{"formula": "first transition state in the aqueous cleavage of the Si-N bond of SiF3-N(SiH3)2 (a cluster model of silicon nitride) by HF with HCl", "case": "3 further explicit waters, etchant at 1 mol/L, its parts already together, associative path; at this point: Si-F forms", "xc": "ωB97M-V/SMD//B3LYP-D4", "Wiberg bond order between the central Si and the leaving N": 0.81, "q_IAO(central Si) [e]": 2.02, "partial charge on the leaving nitrogen from intrinsic atomic orbital analysis [e]": -1.35, "Wiberg bond index (WBI) for the incipient Si–F bond": 0.14}
{"formula": "seventh transition state in the aqueous cleavage of the Si-N bond of Si(NH2)2F-NHSiH3 (a cluster model of silicon nitride) by water (helped by H2SO4)", "case": "3 further explicit waters, etchant at 1 mol/L, its parts already together, associative path; at this point: Si-O forms", "xc": "ωB97M-V/SMD//B3LYP-D4", "Wiberg bond order between the central Si and the leaving N": 0.53, "q_IAO(central Si) [e]": 1.86, "partial charge on the leaving nitrogen from intrinsic atomic orbital analysis [e]": -0.95, "Wiberg bond index (WBI) for the incipient Si–O bond": 0.05}
{"formula": "second intermediate formed during Si–N scission of the Si3N4 model cluster Si(NH2)2(OH)-NH2 by OH⁻ in water", "case": "3 further explicit waters, etchant at 1 mol/L, associative path; at this point: adduct", "xc": "ωB97M-V/SMD//B3LYP-D4", "Wiberg bond order between the central Si and the leaving N": 0.33, "q_IAO(central Si) [e]": 1.77, "partial charge on the leaving nitrogen from intrinsic atomic orbital analysis [e]": -0.77}
{"formula": "first transition state for cleavage of the Si-N bond in the silicon nitride cluster model Si(NH2)2F-NHSiH3 by aqueous HF2⁻", "case": "6 further explicit waters, etchant at 1 mol/L, associative path; at this point: Si-F forms", "xc": "ωB97M-V/SMD//B3LYP-D4", "Wiberg bond order between the central Si and the leaving N": 0.83, "q_IAO(central Si) [e]": 1.90, "partial charge on the leaving nitrogen from intrinsic atomic orbital analysis [e]": -1.20, "Wiberg bond index (WBI) for the incipient Si–F bond": 0.05}
{"formula": "the second transition state in the aqueous cleavage of the Si-N bond of Si(NH2)3-N(SiH3)2 (a cluster model of silicon nitride) by H2SO4", "case": "3 further explicit waters, etchant at 1 mol/L, its parts already together, associative path; at this point: H transfer", "xc": "ωB97M-V/SMD//B3LYP-D4", "Wiberg bond order between the central Si and the leaving N": 0.74, "q_IAO(central Si) [e]": 1.72, "partial charge on the leaving nitrogen from intrinsic atomic orbital analysis [e]": -1.33}
{"formula": "the fourth intermediate in the aqueous cleavage of the Si-N bond of Si(NH2)3-N(SiH3)2 (a cluster model of silicon nitride) by water (helped by NH4⁺)", "case": "3 further explicit waters, etchant at 1 mol/L, associative path; at this point: adduct", "xc": "ωB97M-V/SMD//B3LYP-D4", "Wiberg bond order between the central Si and the leaving N": 0.61, "q_IAO(central Si) [e]": 1.72, "partial charge on the leaving nitrogen from intrinsic atomic orbital analysis [e]": -1.32}
{"formula": "second intermediate minimum on the reaction path for Si–N bond rupture by H2O with H3PO4 assistance in the water-solvated SiN_x model cluster Si(NH2)2(OH)-NHSiH3", "case": "3 further explicit waters, etchant at 1 mol/L, associative path; at this point: adduct", "xc": "ωB97M-V/SMD//B3LYP-D4", "Wiberg bond order between the central Si and the leaving N": 0.79, "q_IAO(central Si) [e]": 1.80, "partial charge on the leaving nitrogen from intrinsic atomic orbital analysis [e]": -1.18}
{"formula": "Si(NH2)3-N(CH3)SiH3(aq)", "case": "before any attack on the bond shown by the dash", "xc": "ωB97M-V/SMD//B3LYP-D4", "Wiberg bond order between the central Si and the leaving N": 0.72, "q_IAO(central Si) [e]": 1.73, "partial charge on the leaving nitrogen from intrinsic atomic orbital analysis [e]": -1.03, "HOMO energy [eV]": -8.872, "LUMO level (possibly a diffuse orbital) [eV]": 0.859}
{"formula": "fourth transition state in the aqueous cleavage of the Si-N bond of Si(NH2)2F-NHSiH3 (a cluster model of silicon nitride) by H3PO4", "case": "3 further explicit waters, etchant at 1 mol/L, associative path; at this point: 3 H transfers", "xc": "ωB97M-V/SMD//B3LYP-D4", "Wiberg bond order between the central Si and the leaving N": 0.63, "q_IAO(central Si) [e]": 1.79, "partial charge on the leaving nitrogen from intrinsic atomic orbital analysis [e]": -1.14}
{"formula": "intermediate in the aqueous cleavage of the Si-N bond of Si(OH)2F-NHSiH3 (a cluster model of silicon nitride) by HF with H3O⁺", "case": "3 further explicit waters, etchant at 1 mol/L, its parts already together, associative path; at this point: adduct", "xc": "ωB97M-V/SMD//B3LYP-D4", "Wiberg bond order between the central Si and the leaving N": 0.43, "q_IAO(central Si) [e]": 1.97, "partial charge on the leaving nitrogen from intrinsic atomic orbital analysis [e]": -0.93}
{"formula": "second intermediate in the aqueous cleavage of the Si-N bond of SiF3-N(SiH3)2 (a cluster model of silicon nitride) by water", "case": "3 further explicit waters, in pure water, associative path; at this point: adduct", "xc": "ωB97M-V/SMD//B3LYP-D4", "Wiberg bond order between the central Si and the leaving N": 0.43, "q_IAO(central Si) [e]": 2.00, "partial charge on the leaving nitrogen from intrinsic atomic orbital analysis [e]": -1.11, "Si–O Wiberg index for the newly created bond": 0.74}
{"formula": "second transition state in the aqueous cleavage of the Si-N bond of SiH2(NH2)-NHSiH3 (a cluster model of hydrogen-rich nitride or polysilazane) by acid hydrolysis with H3O⁺", "case": "3 further explicit waters, etchant at 1 mol/L, associative path; at this point: H transfer", "xc": "ωB97M-V/SMD//B3LYP-D4", "Wiberg bond order between the central Si and the leaving N": 0.76, "q_IAO(central Si) [e]": 1.25, "partial charge on the leaving nitrogen from intrinsic atomic orbital analysis [e]": -1.17}
{"formula": "second intermediate in the aqueous cleavage of the Si-N bond of Si(NHSiH3)(OH)2-NHSiH3 (a cluster model of silicon nitride) by HF with H3O⁺", "case": "3 further explicit waters, etchant at 1 mol/L, its parts already together, associative path; at this point: adduct", "xc": "ωB97M-V/SMD//B3LYP-D4", "Wiberg bond order between the central Si and the leaving N": 0.45, "q_IAO(central Si) [e]": 1.88, "partial charge on the leaving nitrogen from intrinsic atomic orbital analysis [e]": -0.93, "Si–F Wiberg index for the newly created bond": 0.58}
{"formula": "the fourth intermediate in the aqueous cleavage of the Si-N bond of SiF3-N(SiH3)2 (a cluster model of silicon nitride) by F⁻ with NH4⁺", "case": "3 further explicit waters, etchant at 1 mol/L, its parts already together, associative path; at this point: adduct", "xc": "ωB97M-V/SMD//B3LYP-D4", "Wiberg bond order between the central Si and the leaving N": 0.37, "q_IAO(central Si) [e]": 1.95, "partial charge on the leaving nitrogen from intrinsic atomic orbital analysis [e]": -1.10, "Si–O Wiberg index for the newly created bond": 0.58}
{"formula": "the fourth transition state in the aqueous cleavage of the Si-N bond of Si(NH2)2(OH)-NHSiH3 (a cluster model of silicon nitride) by HF with HCl", "case": "3 further explicit waters, etchant at 1 mol/L, its parts already together, associative path; at this point: 2 H transfers", "xc": "ωB97M-V/SMD//B3LYP-D4", "Wiberg bond order between the central Si and the leaving N": 0.58, "q_IAO(central Si) [e]": 1.80, "partial charge on the leaving nitrogen from intrinsic atomic orbital analysis [e]": -1.12}
{"formula": "first intermediate in the aqueous cleavage of the Si-N bond of Si(NHSiH3)3-NH2 (a cluster model of silicon nitride) by H3PO4 with H3O⁺", "case": "3 further explicit waters, etchant at 1 mol/L, its parts already together, associative path; at this point: adduct", "xc": "ωB97M-V/SMD//B3LYP-D4", "Wiberg bond order between the central Si and the leaving N": 0.41, "q_IAO(central Si) [e]": 1.70, "partial charge on the leaving nitrogen from intrinsic atomic orbital analysis [e]": -0.76, "Si–O Wiberg index for the newly created bond": 0.47}
{"formula": "the first transition state in the aqueous cleavage of the Si-N bond of Si(NH2)2(OH)-NHSiH3 (a cluster model of silicon nitride) by NH2O⁻", "case": "3 further explicit waters, etchant at 1 mol/L, associative path; at this point: Si-O forms", "xc": "ωB97M-V/SMD//B3LYP-D4", "Wiberg bond order between the central Si and the leaving N": 0.74, "q_IAO(central Si) [e]": 1.75, "partial charge on the leaving nitrogen from intrinsic atomic orbital analysis [e]": -1.18, "Wiberg bond index (WBI) for the incipient Si–O bond": 0.19}
{"formula": "first transition state in the aqueous cleavage of the Si-N bond of Si(OH)-NH at a corner of the cage Si4(NH)6, whose other corners bear H (a cluster model of silicon nitride) by acid hydrolysis with H3O⁺", "case": "3 further explicit waters, etchant at 1 mol/L, associative path; at this point: Si-O forms", "xc": "ωB97M-V/SMD//B3LYP-D4", "Wiberg bond order between the central Si and the leaving N": 0.51, "q_IAO(central Si) [e]": 1.77, "partial charge on the leaving nitrogen from intrinsic atomic orbital analysis [e]": -0.95, "Wiberg bond index (WBI) for the incipient Si–O bond": 0.16}
{"formula": "intermediate in the aqueous cleavage of the Si-N bond of Si(OH)3-NH2 (a cluster model of silicon nitride) by HF with H3PO4", "case": "3 further explicit waters, etchant at 1 mol/L, its parts already together, associative path; at this point: adduct", "xc": "ωB97M-V/SMD//B3LYP-D4", "Wiberg bond order between the central Si and the leaving N": 0.42, "q_IAO(central Si) [e]": 1.91, "partial charge on the leaving nitrogen from intrinsic atomic orbital analysis [e]": -0.77, "Si–F Wiberg index for the newly created bond": 0.52}
{"formula": "third intermediate in the aqueous cleavage of the Si-N bond of SiF3-NHSiH3 (a cluster model of silicon nitride) by water (helped by NH3)", "case": "3 further explicit waters, etchant at 1 mol/L, associative path; at this point: adduct", "xc": "ωB97M-V/SMD//B3LYP-D4", "Wiberg bond order between the central Si and the leaving N": 0.44, "q_IAO(central Si) [e]": 1.99, "partial charge on the leaving nitrogen from intrinsic atomic orbital analysis [e]": -0.95, "Si–O Wiberg index for the newly created bond": 0.78}
{"formula": "third intermediate in the aqueous cleavage of the Si-N bond of SiF3-NHSiH3 (a cluster model of silicon nitride) by H2PO4⁻", "case": "3 further explicit waters, etchant at 1 mol/L, associative path; at this point: adduct", "xc": "ωB97M-V/SMD//B3LYP-D4", "Wiberg bond order between the central Si and the leaving N": 0.43, "q_IAO(central Si) [e]": 1.93, "partial charge on the leaving nitrogen from intrinsic atomic orbital analysis [e]": -0.94}
{"formula": "the first intermediate in the aqueous cleavage of the Si-N bond of Si(NH2)3-NHSiH3 (a cluster model of silicon nitride) by water (helped by F⁻)", "case": "3 further explicit waters, etchant at 1 mol/L, associative path; at this point: adduct", "xc": "ωB97M-V/SMD//B3LYP-D4", "Wiberg bond order between the central Si and the leaving N": 0.74, "q_IAO(central Si) [e]": 1.71, "partial charge on the leaving nitrogen from intrinsic atomic orbital analysis [e]": -1.17, "Si–O Wiberg index for the newly created bond": 0.60}
{"formula": "the sixth intermediate in the aqueous cleavage of the Si-N bond of Si(NH2)F2-NHSiH3 (a cluster model of silicon nitride) by water (helped by H3PO4)", "case": "3 further explicit waters, etchant at 1 mol/L, associative path; at this point: adduct", "xc": "ωB97M-V/SMD//B3LYP-D4", "Wiberg bond order between the central Si and the leaving N": 0.46, "q_IAO(central Si) [e]": 1.88, "partial charge on the leaving nitrogen from intrinsic atomic orbital analysis [e]": -0.92}
{"formula": "second transition state in the aqueous cleavage of the Si-N bond of Si(NH2)3-NHSi(NH2)3 (a cluster model of silicon nitride) by F⁻", "case": "3 further explicit waters, etchant at 1 mol/L, associative path; at this point: H transfer", "xc": "ωB97M-V/SMD//B3LYP-D4", "Wiberg bond order between the central Si and the leaving N": 0.48, "q_IAO(central Si) [e]": 1.74, "partial charge on the leaving nitrogen from intrinsic atomic orbital analysis [e]": -1.06}